Relaxed structures from a DFT study of one H2O molecule in amorphous GeO2

They can include metastable forms, forms that only their symmetry keeps from distorting, and reference structures, such as a clean host or a free molecule. Many lattices were held, and may come from another functional. Learned potentials proposed many of the starting structures, and made any amorphous part.

A cell of the film with one added H2O (36 Ge, 2 H and 73 O atoms), relaxed in r2SCAN+rVV10:
111
Lattice="11.8712 0.3366 -0.1429 0.3368 11.5012 -0.1644 -0.1429 -0.1642 11.8324" pbc="T T T"
O 8.345 4.323 -0.123
O 2.337 9.613 -0.08
O 5.752 3.44 0.105
Ge 3.196 8.107 0.148
O 10.588 2.651 0.378
O 3.264 2.219 0.546
O 7.358 9.72 0.567
Ge 8.977 5.769 0.705
O 4.823 8.443 0.715
Ge 12.014 11.251 0.991
O 7.905 1.81 1.096
O 2.452 7.093 1.347
O 1.127 3.534 1.441
Ge 6.571 2.868 1.512
O 7.645 6.589 1.509
O 1.076 0.567 1.577
Ge 11.277 3.743 1.595
O 10.454 11.684 1.636
Ge 2.016 2.021 1.758
O 10.297 5.187 1.751
O 4.811 5.654 1.983
O 0.322 9.437 2.09
O 9.387 8.759 2.21
Ge 7.849 9.58 2.24
Ge 8.709 0.951 2.397
O 5.476 1.879 2.448
O 7.174 4.123 2.586
Ge 6.486 5.724 2.567
Ge 3.437 6.543 2.688
O 8.026 11.203 2.901
Ge 10.93 9.119 2.994
O 11.47 2.889 3.126
O 2.794 1.825 3.326
O 11.449 7.472 3.32
O 6.569 9.137 3.317
O 4.101 7.933 3.517
O 2.175 5.759 3.658
O 8.903 1.928 3.829
Ge 4.424 2.279 3.777
O 4.411 3.996 4.228
O 6.526 6.462 4.156
Ge 5.675 8.013 4.279
Ge 10.37 2.671 4.44
O 10.638 10.11 4.425
Ge 0.963 6.773 4.453
H 8.127 10.908 4.625
O 1.693 8.33 4.848
O 9.879 4.229 5.089
O 5.083 1.485 5.217
O 8.202 10.443 5.492
O 7.119 3.539 5.595
O 11.072 1.67 5.698
Ge 3.831 4.481 5.824
O 3.856 6.225 5.812
O 0.25 6.022 5.882
O 5.421 8.514 5.941
O 2.178 3.987 6.058
Ge 10.21 9.875 6.14
H 7.755 10.984 6.166
Ge 8.62 4.097 6.305
Ge 5.935 2.509 6.39
Ge 1.589 9.103 6.413
O 2.2 10.748 6.376
O 9.352 8.355 6.495
O 11.822 9.424 6.843
Ge 4.302 7.526 6.904
Ge 1.07 4.96 6.999
O 8.336 5.662 6.993
O 4.769 3.653 7.061
Ge 10.236 1.451 7.248
O 9.92 11.331 7.157
O 9.06 2.778 7.416
O 6.68 1.391 7.521
O 2.856 8.361 7.458
Ge 9.107 7.094 7.66
O 2.115 1.649 7.783
O 0.075 3.769 7.796
Ge 2.783 11.442 7.874
O 1.955 5.895 8.196
O 5.2 6.72 8.157
O 4.447 10.964 8.246
O 10.584 6.657 8.515
O 11.329 1.589 8.609
Ge 0.784 2.396 8.663
O 7.961 7.561 8.896
Ge 7.125 1.838 9.189
O 6.534 3.5 9.293
Ge 6.329 7.21 9.393
O 1.905 11.027 9.358
O 0.74 8.357 9.491
Ge 1.55 6.789 9.643
O 4.029 1.74 9.805
Ge 4.731 0.15 9.925
O 8.723 1.829 9.947
O 6.46 0.436 10.007
O 10.381 4.189 9.953
O 5.844 8.775 9.992
Ge 10.686 5.914 10.111
O 1.364 2.852 10.254
O 3.799 4.344 10.402
O 3.087 7.109 10.431
Ge 1.159 9.819 10.365
Ge 5.568 4.318 10.523
O 6.215 5.95 10.627
O 0.495 5.825 10.684
Ge 3.039 2.79 10.791
Ge 9.4 3.097 10.928
O 11.662 10.842 11.089
O 9.593 6.619 11.313
O 4.761 10.853 11.294
Ge 5.671 9.385 11.623

A cell of the film with one added H2O (36 Ge, 2 H and 73 O atoms), relaxed in r2SCAN+rVV10:
111
Lattice="11.8712 0.3366 -0.1429 0.3368 11.5012 -0.1644 -0.1429 -0.1642 11.8324" pbc="T T T"
O 8.304 4.3 -0.124
Ge 5.87 9.531 -0.107
O 2.433 9.611 -0.05
O 5.632 3.503 0.186
Ge 3.244 8.088 0.2
H 10.784 7.862 0.292
O 3.227 2.136 0.476
O 10.521 2.672 0.494
Ge 8.93 5.746 0.683
O 11.506 8.336 0.754
O 4.874 8.383 0.768
O 7.339 9.786 0.761
O 7.78 1.777 0.969
H 0.351 7.356 1.045
Ge 11.993 11.304 1.008
O 10.269 11.546 1.217
O 1.144 3.618 1.293
Ge 6.518 2.853 1.519
O 7.624 6.587 1.489
O 2.443 7.172 1.458
O 0.88 0.78 1.615
Ge 11.319 3.827 1.588
Ge 1.998 2.102 1.717
O 10.325 5.273 1.676
O 4.795 5.678 2.009
Ge 8.736 0.961 2.206
O 9.366 8.76 2.285
Ge 7.903 9.702 2.427
O 5.45 1.863 2.484
O 0.403 9.849 2.488
O 7.153 4.114 2.572
Ge 6.48 5.718 2.562
Ge 3.47 6.577 2.767
Ge 11.001 9.07 2.891
O 8.131 11.341 2.982
O 11.684 3.222 3.208
O 2.758 1.91 3.292
O 11.563 7.442 3.289
O 9.125 2.187 3.374
O 4.183 7.965 3.566
O 6.706 9.246 3.601
O 2.238 5.728 3.709
Ge 4.392 2.285 3.8
O 6.571 6.46 4.147
Ge 10.459 2.746 4.338
O 4.441 3.999 4.261
Ge 5.752 8.02 4.349
Ge 0.997 6.71 4.497
O 10.595 9.886 4.456
O 1.77 8.239 4.912
O 9.878 4.217 5.104
O 4.966 1.468 5.263
O 11.023 1.588 5.525
O 7.145 3.374 5.543
Ge 3.876 4.464 5.867
O 0.251 5.952 5.901
O 3.9 6.207 5.863
O 5.512 8.446 6.035
O 2.227 3.962 6.114
Ge 10.421 9.68 6.169
Ge 8.607 3.994 6.282
Ge 5.925 2.429 6.404
O 2.285 10.668 6.374
O 9.321 8.331 6.524
Ge 1.72 9.018 6.463
O 9.825 11.201 6.879
Ge 1.071 4.895 7.033
O 8.291 5.563 6.978
Ge 4.383 7.47 6.977
O 11.96 9.31 6.952
Ge 10.202 1.312 7.074
O 4.851 3.662 7.088
O 9.085 2.663 7.369
O 2.945 8.307 7.549
O 6.641 1.359 7.583
Ge 9.074 6.998 7.629
O 2.171 1.569 7.734
O 0.071 3.66 7.76
Ge 2.87 11.375 7.868
O 1.915 5.858 8.237
O 5.216 6.666 8.266
O 4.515 10.861 8.268
O 11.354 1.383 8.398
O 10.571 6.546 8.458
Ge 0.77 2.244 8.568
O 7.983 7.456 8.911
Ge 7.12 1.788 9.234
O 1.966 10.964 9.337
O 6.552 3.454 9.38
Ge 6.364 7.16 9.482
O 0.779 8.307 9.581
Ge 1.55 6.725 9.709
O 4.049 1.646 9.782
Ge 4.77 0.065 9.951
O 8.739 1.783 9.957
O 10.359 4.092 9.974
O 6.488 0.38 10.066
Ge 10.658 5.812 10.056
O 5.975 8.738 10.107
O 1.326 2.705 10.17
O 3.751 4.254 10.313
Ge 1.243 9.789 10.4
Ge 5.514 4.276 10.541
O 3.079 6.998 10.535
Ge 3.004 2.694 10.713
O 0.445 5.758 10.701
O 6.181 5.899 10.699
Ge 9.359 3.039 10.985
O 11.781 10.869 11.097
O 9.555 6.571 11.246
O 4.776 10.791 11.326

A cell of the film with one added H2O (36 Ge, 2 H and 73 O atoms), relaxed in r2SCAN+rVV10:
111
Lattice="11.8712 0.3366 -0.1429 0.3368 11.5012 -0.1644 -0.1429 -0.1642 11.8324" pbc="T T T"
O 8.304 4.311 -0.126
Ge 5.871 9.527 -0.117
O 2.437 9.604 -0.054
O 5.635 3.503 0.177
Ge 3.249 8.082 0.192
H 10.794 7.862 0.314
O 3.232 2.164 0.484
O 10.52 2.68 0.494
Ge 8.934 5.747 0.694
O 11.519 8.341 0.766
O 4.879 8.377 0.759
O 7.341 9.775 0.75
O 7.785 1.786 0.968
Ge 11.995 11.307 1.005
H 0.367 7.365 1.06
O 10.273 11.56 1.216
O 1.14 3.626 1.307
O 2.449 7.166 1.45
Ge 6.517 2.857 1.513
O 7.626 6.591 1.493
O 0.901 0.775 1.568
Ge 11.316 3.828 1.596
Ge 1.998 2.108 1.719
O 10.313 5.267 1.705
O 4.796 5.677 2.009
Ge 8.733 0.965 2.207
O 9.372 8.765 2.271
Ge 7.903 9.699 2.417
O 5.451 1.865 2.478
O 0.402 9.864 2.496
O 7.156 4.116 2.568
Ge 6.481 5.719 2.562
Ge 3.471 6.579 2.764
Ge 11.004 9.074 2.887
O 8.122 11.339 2.969
O 11.679 3.189 3.202
O 2.757 1.899 3.292
O 11.564 7.448 3.294
O 9.109 2.176 3.393
O 4.186 7.968 3.559
O 6.715 9.24 3.599
O 2.237 5.733 3.706
Ge 4.392 2.281 3.794
O 6.57 6.459 4.149
Ge 10.455 2.736 4.343
O 4.436 3.995 4.257
Ge 5.753 8.02 4.346
Ge 1 6.716 4.501
O 10.584 9.882 4.455
O 1.776 8.243 4.914
O 9.88 4.211 5.104
O 4.975 1.463 5.253
O 11.025 1.586 5.533
O 7.139 3.383 5.547
Ge 3.867 4.456 5.862
O 0.251 5.954 5.901
O 3.892 6.199 5.863
O 5.507 8.443 6.031
O 2.216 3.955 6.104
Ge 10.421 9.678 6.168
Ge 8.607 3.993 6.282
Ge 5.922 2.429 6.402
O 2.286 10.671 6.377
O 9.321 8.33 6.532
Ge 1.723 9.021 6.465
O 11.962 9.31 6.949
O 9.826 11.198 6.883
Ge 1.067 4.891 7.03
O 8.299 5.563 6.978
Ge 4.38 7.463 6.972
Ge 10.2 1.31 7.079
O 4.84 3.655 7.085
O 9.079 2.659 7.366
O 2.946 8.304 7.549
O 6.638 1.359 7.582
Ge 9.08 6.995 7.636
O 2.162 1.572 7.742
O 0.066 3.662 7.763
Ge 2.866 11.379 7.875
O 1.919 5.851 8.231
O 5.223 6.66 8.257
O 4.51 10.865 8.273
O 11.345 1.387 8.409
O 10.578 6.55 8.466
Ge 0.762 2.247 8.576
O 7.991 7.44 8.925
Ge 7.117 1.795 9.232
O 1.959 10.96 9.338
O 6.549 3.462 9.373
Ge 6.363 7.16 9.477
O 0.781 8.3 9.577
Ge 1.556 6.721 9.702
O 4.041 1.649 9.787
Ge 4.768 0.071 9.954
O 8.735 1.79 9.958
O 10.357 4.095 9.972
O 6.484 0.39 10.069
Ge 10.666 5.814 10.064
O 5.971 8.741 10.093
O 1.321 2.71 10.178
O 3.749 4.26 10.309
Ge 1.24 9.781 10.401
Ge 5.511 4.281 10.536
O 3.086 6.997 10.525
Ge 3 2.702 10.715
O 0.457 5.753 10.702
O 6.173 5.904 10.699
Ge 9.356 3.046 10.985
O 11.773 10.849 11.099
O 9.576 6.57 11.266
O 4.776 10.789 11.327

A cell of the film (36 Ge and 72 O atoms), relaxed in r2SCAN+rVV10:
108
Lattice="11.8712 0.3366 -0.1429 0.3368 11.5012 -0.1644 -0.1429 -0.1642 11.8324" pbc="T T T"
Ge 5.814 9.558 -0.155
O 8.32 4.333 -0.114
O 2.356 9.654 -0.088
O 5.698 3.448 0.1
Ge 3.18 8.138 0.188
O 10.577 2.669 0.348
O 3.239 2.189 0.489
O 7.342 9.68 0.649
Ge 8.961 5.786 0.693
O 4.802 8.47 0.767
O 7.878 1.8 1.029
Ge 12.004 11.263 1
O 1.134 3.541 1.373
O 2.435 7.178 1.432
Ge 6.55 2.853 1.477
Ge 11.286 3.767 1.547
O 7.65 6.594 1.535
O 1.071 0.573 1.563
Ge 2.011 2.028 1.726
O 10.32 5.221 1.696
O 10.471 11.728 1.671
O 4.804 5.697 1.98
O 0.33 9.46 2.118
O 9.409 8.791 2.208
Ge 7.872 9.621 2.321
Ge 8.681 0.97 2.358
O 5.452 1.866 2.412
O 7.146 4.104 2.559
Ge 6.481 5.709 2.563
Ge 3.461 6.59 2.727
O 8.007 11.258 2.899
Ge 10.945 9.103 3.002
O 11.504 2.959 3.098
O 2.782 1.845 3.296
O 11.469 7.456 3.321
O 6.727 9.128 3.524
O 4.162 7.953 3.58
O 8.88 2.062 3.703
O 2.212 5.767 3.686
Ge 4.418 2.278 3.751
O 4.397 3.996 4.205
O 6.535 6.402 4.172
Ge 5.741 7.976 4.341
Ge 10.356 2.719 4.367
Ge 0.976 6.756 4.463
O 10.609 10.034 4.474
O 1.686 8.331 4.844
O 9.875 4.265 5.059
O 5.06 1.489 5.195
O 11.034 1.67 5.599
O 7.092 3.559 5.573
Ge 3.821 4.458 5.809
O 3.872 6.202 5.836
O 0.264 6.05 5.914
O 5.518 8.427 6.023
O 2.16 3.992 6.052
Ge 10.425 9.796 6.207
Ge 8.603 4.114 6.258
Ge 5.93 2.495 6.366
Ge 1.728 9.075 6.417
O 2.311 10.719 6.357
O 9.334 8.442 6.529
O 8.332 5.692 6.942
O 11.979 9.431 6.945
O 9.806 11.299 6.916
O 4.753 3.631 7.044
Ge 1.063 4.949 7.019
Ge 4.369 7.455 6.953
Ge 10.171 1.421 7.125
O 9.044 2.774 7.349
O 6.648 1.42 7.54
O 2.929 8.314 7.487
O 2.087 1.623 7.743
Ge 9.076 7.115 7.651
O 0.045 3.743 7.766
Ge 2.809 11.438 7.881
O 1.934 5.873 8.235
O 5.197 6.65 8.247
O 4.446 10.924 8.303
O 11.279 1.509 8.483
O 10.558 6.684 8.5
Ge 0.725 2.338 8.607
O 7.933 7.565 8.891
Ge 7.084 1.879 9.191
O 6.508 3.546 9.306
O 1.851 11.013 9.315
Ge 6.326 7.204 9.46
O 0.735 8.328 9.55
Ge 1.542 6.759 9.692
O 3.983 1.722 9.767
O 8.7 1.863 9.91
O 10.325 4.206 9.917
Ge 4.729 0.157 9.96
O 6.444 0.488 10.048
O 5.842 8.77 10.05
Ge 10.647 5.925 10.093
O 1.306 2.798 10.201
O 3.745 4.334 10.374
Ge 1.15 9.82 10.371
Ge 5.515 4.335 10.53
O 3.066 7.076 10.505
Ge 2.984 2.774 10.743
O 0.453 5.798 10.698
O 6.185 5.955 10.7
Ge 9.365 3.115 10.916
O 11.649 10.831 11.1
O 9.539 6.637 11.277
O 4.777 10.869 11.338

A cell of the film (36 Ge and 72 O atoms), relaxed in r2SCAN+rVV10:
108
Lattice="11.8712 0.3366 -0.1429 0.3368 11.5012 -0.1644 -0.1429 -0.1642 11.8324" pbc="T T T"
O 8.33 4.32 -0.111
Ge 5.828 9.541 -0.147
O 2.368 9.634 -0.087
O 5.704 3.446 0.108
Ge 3.191 8.116 0.184
O 10.586 2.666 0.358
O 3.252 2.195 0.499
Ge 8.967 5.777 0.691
O 7.347 9.667 0.67
O 4.815 8.442 0.761
O 7.882 1.792 1.03
Ge 12.014 11.261 0.997
O 1.144 3.55 1.375
O 2.45 7.163 1.436
O 1.067 0.589 1.544
Ge 6.556 2.846 1.482
O 7.66 6.588 1.537
Ge 11.297 3.772 1.55
Ge 2.018 2.035 1.728
O 10.329 5.225 1.696
O 10.47 11.709 1.654
O 4.819 5.681 1.987
O 0.355 9.47 2.13
O 9.428 8.796 2.214
Ge 7.889 9.621 2.339
Ge 8.694 0.968 2.356
O 5.46 1.862 2.423
O 7.163 4.095 2.56
Ge 6.496 5.699 2.568
Ge 3.48 6.582 2.73
O 8.016 11.262 2.906
Ge 10.967 9.106 3.004
O 11.521 2.976 3.108
O 2.786 1.838 3.298
O 11.494 7.459 3.314
O 4.192 7.947 3.573
O 6.773 9.118 3.566
O 8.902 2.062 3.696
O 2.232 5.757 3.689
Ge 4.422 2.269 3.759
O 4.406 3.986 4.214
O 6.552 6.388 4.178
Ge 10.369 2.723 4.371
Ge 5.763 7.964 4.351
Ge 0.992 6.745 4.461
O 10.635 10.035 4.478
O 1.716 8.312 4.852
O 9.877 4.259 5.073
O 5.055 1.472 5.205
O 11.047 1.669 5.601
O 7.098 3.531 5.58
Ge 3.831 4.448 5.817
O 3.88 6.193 5.844
O 0.267 6.028 5.9
O 5.529 8.413 6.031
O 2.17 3.98 6.056
Ge 10.439 9.781 6.208
Ge 8.603 4.096 6.269
Ge 5.932 2.473 6.377
Ge 1.738 9.062 6.422
O 2.309 10.71 6.362
O 9.345 8.426 6.518
O 8.327 5.678 6.943
O 11.988 9.397 6.946
O 9.828 11.285 6.921
Ge 1.067 4.937 7.014
Ge 4.376 7.447 6.96
Ge 10.185 1.411 7.126
O 4.762 3.617 7.053
O 9.05 2.756 7.357
O 6.651 1.396 7.549
O 2.942 8.313 7.498
Ge 9.084 7.1 7.642
O 2.102 1.612 7.751
O 0.054 3.733 7.769
Ge 2.815 11.423 7.886
O 1.937 5.873 8.223
O 5.204 6.641 8.254
O 4.453 10.906 8.305
O 11.293 1.501 8.485
O 10.566 6.664 8.49
Ge 0.738 2.33 8.609
O 7.945 7.557 8.883
Ge 7.097 1.851 9.199
O 6.523 3.52 9.312
O 1.857 10.995 9.318
Ge 6.341 7.191 9.459
O 0.734 8.309 9.558
Ge 1.544 6.742 9.691
O 3.996 1.699 9.777
O 8.713 1.839 9.921
O 10.327 4.19 9.914
Ge 4.74 0.132 9.963
O 6.456 0.462 10.056
Ge 10.649 5.909 10.087
O 5.87 8.759 10.056
O 1.318 2.785 10.205
O 3.758 4.317 10.361
Ge 1.159 9.8 10.374
Ge 5.526 4.319 10.527
O 3.07 7.055 10.502
Ge 2.997 2.76 10.744
O 0.456 5.775 10.692
O 6.203 5.938 10.695
Ge 9.373 3.1 10.92
O 11.659 10.815 11.101
O 9.542 6.625 11.269
O 4.785 10.848 11.343

A cell of the film with one added H2O (36 Ge, 2 H and 73 O atoms), relaxed in r2SCAN+rVV10:
111
Lattice="11.8669 0.0564 -0.0506 0.0564 12.0589 -0.1648 -0.0507 -0.1647 12.2293" pbc="T T T"
Ge 1.838 4.677 0.011
Ge 8.548 6.61 0.026
O 1.668 0.528 0.09
Ge 7.874 3.446 0.226
O 7.605 5.161 0.265
Ge 11.652 7.114 0.252
O 10.145 6.25 0.6
O 4.911 7.246 0.609
Ge 6.135 8.488 0.78
O 0.918 5.813 0.956
O 7.761 7.872 0.973
O 2.256 3.343 1.078
Ge 11.297 9.918 1.071
O 3.617 11.262 1.484
Ge 1.999 11.952 1.543
O 7.577 2.813 1.821
O 0.782 10.737 1.83
O 11.793 8.121 1.869
O 9.956 10.177 2.147
O 5.798 9.483 2.175
Ge 2.524 2.844 2.717
Ge 4.326 10.243 2.731
O 1.915 1.186 2.895
O 9.079 0.653 3.015
O 4.262 2.933 2.979
O 3.033 9.111 3.049
Ge 8.061 2.041 3.298
Ge 11.235 7.534 3.475
Ge 9.577 11.175 3.535
O 9.5 7.693 3.648
O 11.601 5.846 3.789
O 2.508 6.513 3.797
O 1.687 3.712 3.99
O 6.573 1.58 4.101
O 4.843 11.233 4.061
O 8.992 3.144 4.31
Ge 2.243 8.182 4.281
O 8.236 10.291 4.256
Ge 5.151 2.561 4.438
Ge 1.338 5.354 4.431
O 0.49 8.467 4.484
O 10.826 11.238 4.792
Ge 8.683 8.698 4.859
O 5.633 4.067 5.212
O 4.101 1.638 5.512
O 7.174 8.073 5.466
Ge 4.066 11.951 5.454
O 2.459 11.301 5.707
O 2.822 8.503 5.902
Ge 9.236 2.962 6.031
O 9.952 8.814 6.08
O 1.445 5.5 6.166
Ge 10.822 10.327 6.327
O 10.442 4.15 6.472
O 9.876 1.449 6.659
Ge 6.545 4.245 6.714
O 7.612 5.647 6.748
Ge 2.207 9.906 6.788
O 7.689 2.94 6.883
O 4.868 11.372 6.875
Ge 6.984 7.272 7.016
O 0.505 10.047 7.111
O 7.398 0.087 7.215
O 5.262 7.061 7.347
O 9.995 11.067 7.698
Ge 8.99 0.462 7.815
Ge 1.485 6.106 7.796
Ge 6.045 11.828 8.036
Ge 11.17 4.019 8.063
O 5.443 4.283 8.067
O 7.825 8.202 8.22
O 0.579 2.751 8.257
O 1.291 7.763 8.332
O 3.149 9.881 8.256
O -0.004 5.5 8.5
O 2.981 5.535 8.504
Ge 4.7 5.822 8.485
O 10.518 8.389 9.002
O 6.228 10.41 9.044
O 5.525 1.11 9.243
O 9.909 3.653 9.245
O 8.767 1.056 9.47
Ge 8.895 8.276 9.601
O 2.322 1.216 9.792
Ge 0.233 8.108 9.758
Ge 0.938 2.266 9.913
Ge 2.751 9.549 9.922
O 5.275 6.293 10.072
O 1.012 9.64 10.231
Ge 9.829 2.221 10.264
O 11.387 1.401 10.417
O 8.541 6.847 10.546
O 8.576 9.779 10.511
Ge 6.913 10.374 10.648
O 3.144 8.029 10.692
O 3.614 10.85 10.725
O 0.974 3.712 10.9
O 0.422 6.761 10.874
Ge 5.877 1.242 10.964
Ge 2.981 0.406 11.205
O 6.644 2.761 11.275
Ge 4.093 6.695 11.309
H 10.108 10.844 11.332
O 5.943 9.214 11.506
O 6.866 -0.1 11.569
O 3.248 5.202 11.585
H 11.372 11.794 11.561
O 4.345 1.301 11.828
O 9.376 2.679 11.886
O 10.994 8.659 11.94
O 10.698 11.24 12.015

A cell of the film with one added H2O (36 Ge, 2 H and 73 O atoms), relaxed in r2SCAN+rVV10:
111
Lattice="11.8669 0.0564 -0.0506 0.0564 12.0589 -0.1648 -0.0507 -0.1647 12.2293" pbc="T T T"
Ge 8.572 6.604 -0.059
Ge 1.882 4.695 -0.037
O 11.46 8.955 -0.037
O 1.686 0.414 0.155
Ge 7.807 3.469 0.232
O 7.594 5.191 0.23
Ge 11.688 7.147 0.22
O 10.174 6.286 0.519
O 4.939 7.232 0.597
Ge 6.168 8.469 0.768
O 1.039 5.932 0.869
O 7.814 7.89 0.878
O 2.213 3.345 1.044
O 3.696 11.155 1.496
Ge 11.512 9.627 1.576
Ge 2.08 11.85 1.59
O 7.494 2.903 1.851
O 10.047 10.407 2.079
O 0.912 10.669 2.118
O 11.661 7.924 2.16
O 5.869 9.379 2.23
Ge 2.57 2.783 2.647
Ge 4.381 10.133 2.754
O 2.012 1.128 2.887
O 4.314 2.877 2.886
O 9.154 0.823 3.03
O 3.096 8.978 3.029
Ge 8.044 2.138 3.303
Ge 9.617 11.321 3.511
O 11.648 5.666 3.753
O 2.526 6.423 3.796
O 9.46 7.82 3.754
Ge 11.167 7.361 3.881
O 1.758 3.602 3.962
O 6.601 1.592 4.136
O 4.881 11.128 4.087
O 8.218 10.466 4.154
O 8.919 3.293 4.32
Ge 2.272 8.093 4.274
Ge 5.123 2.515 4.395
Ge 1.392 5.229 4.415
O 0.544 8.433 4.555
Ge 8.583 8.899 4.85
O 10.862 11.347 4.772
O 5.502 4.047 5.176
O 4.066 1.572 5.437
O 7.059 8.279 5.431
Ge 4.075 11.888 5.44
O 2.478 11.221 5.7
O 10.89 6.837 5.904
O 2.892 8.43 5.878
Ge 9.142 3.055 6.034
H 10.509 5.947 6.094
O 1.582 5.282 6.157
O 9.755 9.132 6.162
Ge 10.859 10.51 6.341
H 10.47 7.552 6.435
O 7.491 5.722 6.502
O 9.817 1.56 6.643
O 10.329 4.25 6.553
Ge 6.448 4.3 6.635
Ge 2.226 9.809 6.763
O 7.601 3.012 6.879
Ge 6.872 7.332 6.896
O 4.893 11.383 6.876
O 0.51 9.952 7.038
O 7.468 0.012 7.253
O 5.171 7.102 7.279
Ge 1.498 6.034 7.723
O 10.222 11.319 7.762
Ge 9.011 0.555 7.854
Ge 6.072 11.812 8.041
Ge 11.132 3.998 8.122
O 5.441 4.365 8.054
O 7.78 8.134 8.134
O 1.259 7.706 8.188
O 3.179 9.765 8.225
O 0.51 2.703 8.271
O 0.005 5.473 8.451
Ge 4.671 5.887 8.472
O 2.964 5.555 8.553
O 10.455 8.363 8.863
O 6.199 10.39 9.049
O 5.554 1.113 9.225
O 9.886 3.7 9.323
O 8.715 1.163 9.48
Ge 8.842 8.232 9.512
Ge 0.189 8.075 9.593
O 2.282 1.204 9.837
Ge 0.903 2.257 9.943
Ge 2.71 9.498 9.889
O 5.271 6.411 10.031
O 0.961 9.603 10.047
Ge 9.811 2.249 10.334
O 8.56 6.78 10.449
O 11.358 1.448 10.492
O 8.524 9.677 10.471
Ge 6.909 10.349 10.645
O 3.04 7.995 10.742
O 3.571 10.803 10.677
O 1.003 3.761 10.846
O 0.207 6.768 10.759
Ge 5.864 1.216 10.957
Ge 2.944 0.345 11.22
O 6.57 2.76 11.304
Ge 4.094 6.713 11.305
O 6.891 -0.107 11.536
O 3.326 5.17 11.562
O 5.888 9.268 11.554
O 4.331 1.224 11.82
O 9.318 2.688 11.946

A cell of the film with one added H2O (36 Ge, 2 H and 73 O atoms), relaxed in r2SCAN+rVV10:
111
Lattice="11.8669 0.0564 -0.0506 0.0564 12.0589 -0.1648 -0.0507 -0.1647 12.2293" pbc="T T T"
Ge 1.867 4.72 -0.019
Ge 8.578 6.633 0.001
O 1.741 0.642 0.076
Ge 7.943 3.436 0.2
Ge 11.711 7.181 0.227
O 7.7 5.153 0.286
O 4.956 7.174 0.523
O 10.187 6.376 0.604
Ge 6.115 8.466 0.766
O 1.001 5.911 0.912
O 7.757 7.885 0.93
O 2.352 3.427 1.067
Ge 11.45 9.766 1.363
O 3.61 11.155 1.393
Ge 2.063 11.99 1.484
O 7.617 2.795 1.792
O 0.743 10.914 1.875
O 11.865 8.082 1.985
O 9.976 10.253 2.119
O 5.739 9.359 2.224
Ge 2.542 2.88 2.702
Ge 4.284 10.197 2.705
O 2.076 1.184 2.872
O 4.276 3.042 3.015
O 9.143 0.669 3.054
O 2.946 9.133 3.075
Ge 8.105 2.047 3.277
Ge 11.292 7.413 3.588
Ge 9.598 11.178 3.565
O 11.744 5.754 3.701
O 9.561 7.659 3.675
O 1.548 3.649 3.92
O 2.572 6.496 3.871
O 6.606 1.526 4.035
O 4.787 11.28 3.973
O 8.261 10.257 4.245
O 8.959 3.166 4.331
Ge 2.251 8.155 4.334
Ge 5.21 2.513 4.388
Ge 1.457 5.288 4.546
O 0.499 8.443 4.547
O 10.854 11.212 4.805
Ge 8.72 8.671 4.866
O 5.724 4.027 5.174
H 4.121 4.692 5.329
O 7.21 8.007 5.426
Ge 4.081 11.944 5.427
O 4.159 1.643 5.51
O 3.22 4.69 5.725
O 2.471 11.339 5.734
O 2.872 8.534 5.923
Ge 9.225 2.953 6.049
O 0.933 5.818 6.149
O 9.96 8.808 6.11
H 3.132 3.847 6.203
Ge 10.841 10.317 6.351
O 10.379 4.185 6.489
O 9.882 1.442 6.652
Ge 6.55 4.214 6.745
O 7.609 5.612 6.812
Ge 2.234 9.928 6.803
O 4.937 11.331 6.799
O 7.669 2.893 6.902
Ge 6.966 7.247 6.988
O 0.533 10.069 7.115
O 7.438 0.028 7.208
O 5.225 7.023 7.197
O 10.029 11.071 7.713
Ge 9.01 0.452 7.826
Ge 1.344 6.191 7.8
O 5.312 4.275 7.978
Ge 6.065 11.8 8.01
Ge 11.108 4.104 8.084
O 0.616 2.93 8.223
O 7.785 8.186 8.194
O 3.194 9.9 8.257
O 2.869 5.555 8.407
Ge 4.589 5.847 8.363
O 1.275 7.843 8.354
O 11.755 5.645 8.533
O 10.485 8.472 9.016
O 6.181 10.401 9.05
O 5.566 1.124 9.178
O 9.863 3.658 9.246
O 8.753 1.074 9.459
Ge 8.854 8.274 9.579
O 2.372 1.361 9.752
Ge 0.213 8.246 9.753
Ge 0.945 2.356 9.864
O 5.199 6.383 9.918
Ge 2.765 9.626 9.928
Ge 9.857 2.203 10.245
O 1.027 9.757 10.198
O 11.424 1.423 10.268
O 8.571 6.811 10.509
O 8.487 9.707 10.535
Ge 6.872 10.374 10.656
O 3.635 10.956 10.671
O 0.389 6.866 10.833
O 3.128 8.127 10.763
Ge 5.925 1.275 10.902
O 0.915 3.739 10.943
Ge 3.013 0.515 11.154
O 6.727 2.781 11.219
Ge 4.079 6.734 11.23
O 3.23 5.23 11.44
O 6.869 -0.08 11.534
O 5.853 9.292 11.569
O 4.398 1.387 11.767
O 9.442 2.646 11.886
O 11.19 8.817 12.05
